When SbI3Cl8 (space group #2) is calculated with G0W0@r²SCAN (with r²SCAN's spin-orbit coupling added), the calculated minimum direct band gap (G0W0+SOC) is 3.06 eV and the calculated G₀W₀+SOC gap difference E_g(direct) − E_g(fundamental) is 0.02 eV.

We ran G0W0@r²SCAN (with r²SCAN's spin-orbit coupling added) on Na6CdO4 (space group #186) and found that its calculated minimum direct band gap (G0W0+SOC) is 3.54 eV and its calculated G₀W₀+SOC gap difference E_g(direct) − E_g(fundamental) is 0.00 eV.

We ran G0W0@r²SCAN (with r²SCAN's spin-orbit coupling added) on Na2Te2O7 (space group #74) and found that its calculated minimum direct band gap (G0W0+SOC) is 3.56 eV and its calculated G₀W₀+SOC gap difference E_g(direct) − E_g(fundamental) is 0.02 eV.

We ran G0W0@r²SCAN (with r²SCAN's spin-orbit coupling added) on PtF4 (space group #43) and found that its calculated minimum direct band gap (G0W0+SOC) is 4.08 eV and its calculated G₀W₀+SOC gap difference E_g(direct) − E_g(fundamental) is 0.02 eV.